Simulation summary

Hg3Ni4Si (space group No. 123), at 9 GPa / PBEsol / N(E) within ~0.2 eV of E_F: 0.447 states/eV per atom